First-principles data

CuTa16Mo7O48 (P1, No. 1) by r2SCAN+U (remark: the magnetic order is undecided) => largest atomic magnetic moment 2.40 μ_B, magnetic polarization J 0.12 T, FM stabilisation energy against the most favourable competing order -3 meV per magnetic atom
B-Nb2O5 (C2/c) by a fit to the RPA's screening (on r2SCAN's bands) => screening parameter μ 1.39 Å⁻¹